First-principles data

[r2SCAN] MnBiVO₅ (P1), substitutional Cu impurity at the Mn site (Cu_Mn), substitution level 1/4: net spin magnetisation per cell = 4 μB, max. atomic spin moment ms = 4.209 μB
[vdW-DF2] TiS2 (I41/amd), Ru substituting for Ti, 1 in 8 (remark: doubtful: the moment doesn't fit the electron count, so bands are partly filled on this k-mesh): net spin magnetisation per cell = 1.333 μB, max. atomic spin moment ms = 0.797 μB